Computed values

[r²SCAN+rVV10] Mn2GeI6 [C2/m, No. 12]: volume = 34.3 Å³/atom
[DFT-r2SCAN] TaPt6Pb [Amm2, No. 38]: volume = 16.5 Å³/atom
[DFT-r2SCAN] TiNi2Si6 [P-3m1, No. 164]: volume = 14.1 Å³/atom
[DFT-r2SCAN] La6MoO12 [R-3, No. 148]: volume = 16.0 Å³/atom
[DFT-PBEsol] Ti6RuTeSe [P-62m, No. 189]: volume = 16.5 Å³/atom
[PET-OMAD-S (machine-learned potential)] Nb2Rh2InSb [I-42d, No. 122]: volume = 19.1 Å³/atom
[rVV10] C4H10 [P21/c] (remark: doubtful: two programs disagree under rVV10): volume = 7.2 Å³/atom
[DFT-PBEsol] Sb2O2Se [Immm, No. 71], P = 2 GPa: volume = 20.1 Å³/atom